K2NiF4-type potassium tetrafluorocobaltate(II) (I4/mmm) | r2SCAN | net magnetization 0.43 μ_B/atom
PtCoGe (112̄0) surface (P3m1), 8.1 Å film | LDA | calculated band gap 0.00 eV